DFT results

Calculations on barium-doped Hf0.5Zr0.5O2, monoclinic P21/c polymorph, 6.25% cation-site substitution, 3.12% of O sites vacant as compensation (in-plane lattice fixed to the polar phase's (111) plane at +2% biaxial strain, most stable orientation of this phase, one Hf15Zr15Ba2O62 special quasirandom structure) with PBEsol (remark: not checked against measurements) yield an average low-frequency dielectric constant at constant strain of 20.8, a clamped out-of-plane static dielectric constant, long axis tilted ~55° and 2-fold axis ~55° from the film normal, the normal lying within the obtuse angle of 21.8, an average ion-clamped dielectric constant ε_∞ of 5.22, a smallest principal static relative permittivity, strain-clamped of 17.4, a middle principal static relative permittivity at fixed strain of 22.2 and a highest principal static relative permittivity at constant strain of 22.8. Calculations on TiO2 (rutile) ((111) film at -3% biaxial strain, space group Cm, the ideal rutile cell's axes a ≤ b, single domain at 0 K and fixed strain) with r2SCAN+rVV10 with PBEsol's Born charges and ε∞ (remark: this method missed its lab check; functionals disagree over twofold along one direction; functionals disagree on how polar it is; the cell is polar, so this may be a frozen ferroelectric's response; undoped rutile TiO2 comes out much too soft) yield an average total (electronic + ionic) dielectric constant of 264, an out-of-plane ε(0) of 550, a static relative permittivity along the a axis of 256, a static ε_r along b of 256 and a static permittivity ε_c of 281. With r2SCAN, we obtain for Ce-doped monoclinic (P21/c) HfO2 with 12.5% of the cation sites substituted, the dopants filling adjacent cation planes in turn, normal to the polar phase's c axis (no external stress, supercell composition Hf28Ce4O64) an average low-frequency dielectric constant at constant strain of 19.6, a smallest principal static relative permittivity, strain-clamped of 16.6, a middle principal static relative permittivity at fixed strain of 20.2 and a highest principal static relative permittivity at constant strain of 22.1. Calculations on samarium-doped Hf0.5Zr0.5O2, monoclinic P21/c polymorph, 18.8% cation-site substitution, 4.69% of O sites vacant as compensation (σ = 0, single SQS configuration, Hf13Zr13Sm6O61) with PBEsol yield an average low-frequency dielectric constant at constant strain of 19.1, a smallest principal static relative permittivity, strain-clamped of 16.8, a middle principal static relative permittivity at fixed strain of 19.7 and a highest principal static relative permittivity at constant strain of 20.8.